Calculated properties

DD-PBE0 on HSE06 geometries run on monoclinic zirconia (P2_1/c), O-O pair (O_i–O_i), charge +1, spin 1/2, about C1 symmetry, nucleus: Zr with 8 O at 2.10 to 2.28 Å, 2.22 Å from the atom with the most spin (remark: the isotropic part is numerically unsure by about 3 MHz; the isotropic part lacks core polarization) finished: ⁹¹Zr Fermi contact term A_iso = 7.91 MHz
PBEsol on HSE06 geometries run on HZO (Pc), oxygen divacancy (Vac_O–Vac_O), polar orthorhombic phase, Hf and Zr in alternate (001) planes, charge +1, spin 1/2, on the O site with 1 Hf and 2 Zr at a mean 2.11 Å and the O site with 2 Hf and 2 Zr at a mean 2.19 Å, about C1 symmetry, nucleus: Zr with 6 O at 2.10 to 2.21 Å, with the most spin (remark: the isotropic part is numerically unsure by about 3 MHz; the isotropic part lacks core polarization) finished: ⁹¹Zr Fermi contact term A_iso = -104 MHz